When the etch step (*O)3Si(OH) + HF(g) + HF(g) → (*O)2SiF(OH) + *OH + HF(g) (HF breaking the Si-O back bond, with a second HF as the proton's relay) on α-cristobalite SiO2(101) with 4.9 Q3 silanols per nm² (1.63 nm² cell) is calculated with r²SCAN+rVV10, the QTAIM charge of the reacting Si atom in the transition state is 3.35 e and the QTAIM charge of the reacting O atom in the transition state is -1.57 e.